Computed values

Within HSE06, YTiNbO6 (space group No. 14) is found to have a computed least direct gap of 4.95 eV and a computed band gap with spin-orbit coupling of 4.95 eV.

Within HSE06+D3, Bi3SbSe6 (space group No. 160) is found to have a computed least direct gap of 0.44 eV, a density of 7.55 g/cm³ and an energy above competing phases of 7 meV/atom.

Within HSE06+D3, SrBi2Se4 (space group R-3m) is found to have a computed least direct gap of 1.07 eV, a computed band gap with spin-orbit coupling of 0.32 eV, a density of 6.98 g/cm³ and an energy above competing phases of 43 meV/atom.

strontium fluorosilicate (SrSiF6) (space group No. 166) was studied in r²SCAN, where its computed least direct gap equals 8.69 eV.